First-principles data

Formula; Method; Remark; Result
palladium diffusion in bulk face-centered cubic rhodium; RPBE; the same calculation in r2SCAN missed its lab check; "E(substitutional Pd) − E(most stable Pd state there) 0.00 eV; energy of the Pd–vacancy pair on the Rh lattice sites above the Pd ground-state configuration there 1.59 eV"
Pd migration along the Σ5 (310)[001] symmetric tilt grain boundary in fcc Cu; RPBE; the same calculation in r2SCAN missed its lab check; "E(substitutional Pd) − E(most stable Pd state there) 0.00 eV; energy of the Pd–vacancy pair on the Cu lattice sites above the Pd ground-state configuration there 0.59 eV; relative stability of the Pd interstitial/interstitialcy (energy above the lowest-energy Pd state there) 0.26 eV"